Calculated properties

the (100) Ag₄Zn₃ surface (#139) (slab thickness = 7.6 Å) was studied in PBEsol, where its density of states within about 0.2 eV of the Fermi level equals 0.361 states/eV per atom. Within optB86b-vdW, a free-standing 2D crystal of Hf₂VS₄Se₂ (#12) (2 ML) is found to have a density of states within about 0.2 eV of the Fermi level of 0.480 states/eV per atom, a spin polarisation near the Fermi level of 92.66 % and a largest spin moment on one atom of 1.086 μB. A (100) film of MgLaIrGe2 (about 12 Å thick) was studied in HSE06, where its density of states within about 0.2 eV of the Fermi level equals 0.366 states/eV per atom. Mg4YCu2 (R-3m) was studied in r2SCAN+SOC, where its density of states within about 0.2 eV of the Fermi level equals 0.324 states/eV per atom. A free-standing 2D crystal of HfNb₂Te₆ (#12) (2 ML) was studied in vdW-DF3-opt1, where its density of states within about 0.2 eV of the Fermi level equals 0.665 states/eV per atom. Within HSE12s, the (001) Ti₅Ir₆Zn surface (#71) (slab thickness = 18.5 Å) is found to have a density of states within about 0.2 eV of the Fermi level of 0.522 states/eV per atom. Within HSE06, the (100) surface of CaLa2Pd (Pnma) (11.1 Å film) is found to have a density of states within about 0.2 eV of the Fermi level of 0.973 states/eV per atom. The (10-10) surface of Ti6GeSi2 (P-62m) (5.9 Å film) was studied in PBEsol, where its density of states within about 0.2 eV of the Fermi level equals 1.615 states/eV per atom. Within PBEsol, the (100) V₃Si₂ surface (#127) (slab thickness = 12.6 Å) is found to have a density of states within about 0.2 eV of the Fermi level of 0.849 states/eV per atom. Within PBEsol+SOC, VPd (#129) is found to have a density of states within about 0.2 eV of the Fermi level of 1.026 states/eV per atom. the (110) Fe₄Co₃PtNi₂ surface (#99) (slab thickness = 4.0 Å) was studied in HSE06, where its density of states within about 0.2 eV of the Fermi level equals 0.193 states/eV per atom, its spin polarisation near the Fermi level equals -13.27 % and its largest spin moment on one atom equals 3.385 μB. Within r²SCAN, WPtAu (#129) is found to have a density of states within about 0.2 eV of the Fermi level of 0.411 states/eV per atom. Within HSE06, a slab cut parallel to the (001) plane of YAl (~11 Å thick, outermost Al replaced by Si) is found to have a density of states within about 0.2 eV of the Fermi level of 0.634 states/eV per atom. Within optB88-vdW, Sn2Ge3C (P3m1) is found to have a density of states within about 0.2 eV of the Fermi level of 0.112 states/eV per atom. ScCoTiSi₂ (#12) was studied in PBEsol, where its density of states within about 0.2 eV of the Fermi level equals 0.594 states/eV per atom, its shear modulus (Hill average) equals 95.28 GPa, its Young's modulus (Hill average) equals 235.9 GPa, its Poisson's ratio (Hill average) equals 0.238, its longitudinal speed of sound in a polycrystal equals 7.635 km/s and its transverse speed of sound in a polycrystal equals 4.478 km/s. Within HSE12s, the (101) NiNbGe₂ surface (#129) (slab thickness = 10.1 Å) is found to have a density of states within about 0.2 eV of the Fermi level of 0.292 states/eV per atom, a spin polarisation near the Fermi level of -9.77 % and a largest spin moment on one atom of 1.062 μB. MnFe₂Al₃ (#123) was studied in PBEsol+SOC, where its density of states within about 0.2 eV of the Fermi level equals 0.953 states/eV per atom, its largest spin moment on one atom equals 2.147 μB and its largest orbital moment on one atom, in size equals 0.035 μB. the (001) Ti₂NbAl₉ surface (#71) (slab thickness = 5.7 Å) was studied in PBEsol, where its density of states within about 0.2 eV of the Fermi level equals 0.802 states/eV per atom. Within HSE06, the (100) surface of CaPd2SiP (I4mm) (6.2 Å film) is found to have a density of states within about 0.2 eV of the Fermi level of 0.366 states/eV per atom. Within HSE12s, Ba2Ir2BGe2 (C2/m) is found to have a density of states within about 0.2 eV of the Fermi level of 0.288 states/eV per atom. the (110) PtPd₈As₂ surface (#12) (slab thickness = 7.7 Å) was studied in LDA, where its density of states within about 0.2 eV of the Fermi level equals 0.654 states/eV per atom. the (010) Ba₂N₂F surface (#15) (slab thickness = 4.1 Å) was studied in BLYP, where its density of states within about 0.2 eV of the Fermi level equals 0.440 states/eV per atom. the (112̄0) La₂YO₃ surface (#164) (slab thickness = 10.5 Å) was studied in PBEsol, where its density of states within about 0.2 eV of the Fermi level equals 0.474 states/eV per atom. A free-standing 2D crystal of Hf₃S₄Te₂ (#12) (2 ML) was studied in SG4, where its density of states within about 0.2 eV of the Fermi level equals 0.158 states/eV per atom.